Calculations on CsZnCdBO3Cl2 (space group R3) with r2SCANh yield an energy of mixing from CsZn2BO3Cl2 and CsCd2BO3Cl2 in the R32 structure of -1.811 meV/atom.